formula, symmetry, theory, result
Tl2Ag3InTe4, Pmn21, r²SCAN+rVV10, decomposition energy (negative if stable) 34 meV atom⁻¹
Mn2SbTeTl, "I4mm, no. 107", r²SCAN, decomposition energy (negative if stable) -17 meV atom⁻¹
V2IBr3, Pc, r²SCAN, decomposition energy (negative if stable) 104 meV atom⁻¹
AuClF, I-42d, rev-vdW-DF2, decomposition energy (negative if stable) 58 meV atom⁻¹
potassium mercury tin telluride (K2HgSnTe4), "I-42m, no. 121", r²SCAN+rVV10, decomposition energy (negative if stable) -24 meV atom⁻¹
silver bismuth sulfide (Ag3BiS3), "P-1, no. 2", r²SCAN+D4, decomposition energy (negative if stable) 4 meV atom⁻¹
Sc2InCl5F2, C2/m, r²SCAN+rVV10, decomposition energy (negative if stable) 11 meV atom⁻¹
CuNCl, P-3m1, r²SCAN+D3, decomposition energy (negative if stable) -4 meV atom⁻¹
NaNiF4, C2, r²SCAN+U, decomposition energy (negative if stable) 28 meV atom⁻¹
sodium palladium iodide (Na6PdI8), "Fm-3m, no. 225", r²SCAN+rVV10, decomposition energy (negative if stable) 49 meV atom⁻¹
lithium nickel iridium oxide (LiNiIrO4), "Imma, no. 74", r²SCAN+U, decomposition energy (negative if stable) 24 meV atom⁻¹
barium scandium molybdenum oxide (Ba2ScMoO6), "Fm-3m, no. 225", GGA-PBE, decomposition energy (negative if stable) -41 meV atom⁻¹
BrIMn2O, "I4mm, no. 107", r²SCAN, decomposition energy (negative if stable) 83 meV atom⁻¹
cobalt platinum nitride (Co3PtN), "Pm-3m, no. 221", r²SCAN, decomposition energy (negative if stable) 58 meV atom⁻¹; DOS at the Fermi level 0.86 per eV per atom
NdTc2Si2, I4/mmm, r²SCAN, decomposition energy (negative if stable) 28 meV atom⁻¹; DOS at the Fermi level 0.82 per eV per atom
LiMoF6, P-1, r²SCAN+U, decomposition energy (negative if stable) -26 meV atom⁻¹
KMgInAs2, I-4m2, HSEsol, decomposition energy (negative if stable) 18 meV atom⁻¹
Br2Cl2GaNa, "Fmm2, no. 42", r²SCAN+rVV10, decomposition energy (negative if stable) 24 meV atom⁻¹
strontium calcium chloride (SrCa2Cl6), "C2/c, no. 15", r²SCAN+rVV10, decomposition energy (negative if stable) 36 meV atom⁻¹
cesium rubidium iodide (Cs2Rb7I9), "Amm2, no. 38", r²SCAN, decomposition energy (negative if stable) 51 meV atom⁻¹
lithium technetium oxide (Li8Tc6O25), "P1, no. 1", r²SCAN, decomposition energy (negative if stable) 30 meV atom⁻¹
CaBiBr2, R-3m, r²SCAN+rVV10, decomposition energy (negative if stable) 32 meV atom⁻¹
platinum tin bromide (PtSnBr6), "R3, no. 146", rev-vdW-DF2, decomposition energy (negative if stable) 30 meV atom⁻¹
Y(OH)3·H2O, Pc, r²SCAN+rVV10, decomposition energy (negative if stable) 31 meV atom⁻¹
ZrCoGaAl4 intermetallic, "P4/mmm, no. 123", r²SCAN, decomposition energy (negative if stable) 4 meV atom⁻¹; DOS at the Fermi level 0.28 per eV per atom
thorium iridium chloride (Th2IrCl2), "P-3m1, no. 164", r²SCAN+rVV10, decomposition energy (negative if stable) -30 meV atom⁻¹; DOS at the Fermi level 0.58 per eV per atom
ZnMnCrO4, P43, r²SCAN, decomposition energy (negative if stable) 23 meV atom⁻¹
F3OPa, "R-3c, no. 167", r²SCAN, decomposition energy (negative if stable) -8 meV atom⁻¹
LaTh2FeSb6, C2, r²SCAN, decomposition energy (negative if stable) 46 meV atom⁻¹; DOS at the Fermi level 0.27 per eV per atom
titanium rhodium platinum germanide (Ti3RhPt2Ge3), "Imm2, no. 44", r²SCAN, decomposition energy (negative if stable) 47 meV atom⁻¹; DOS at the Fermi level 0.84 per eV per atom
GaRuO4, I41md, r²SCAN, decomposition energy (negative if stable) 4 meV atom⁻¹
Li6BBiN2, P1, r²SCAN, decomposition energy (negative if stable) 31 meV atom⁻¹